Computed values

moganite (silicon(IV) oxide) (C2/c, monoclinic) | DFT (PBEsol) | theoretical largest gap near EF: 5.696 eV | theoretical highest occupied to lowest unoccupied eigenvalue gap: 5.696 eV [measured: SiO2 (phase not stated): band gap 9.0 eV (indirect)]
V4CrMn (P4/mmm, tetragonal), (1 1 0) surface, 8.1 Å thin film | hybrid DFT (HSE06) | theoretical band gap: 0.00 eV